Computed values

NaMo2S4 (Pnnm, #58) by r²SCAN → ratio of the second-greatest to the greatest of the three principal plasma energies 0.97, mean ε2 of the transitions between bands from 800 to 2500 nm 4.2, mean absorption of a small sphere in water from 700 to 1350 nm 3.4 μm² per μm³, mean absorption of a small sphere in water from 400 to 700 nm 4.4 μm² per μm³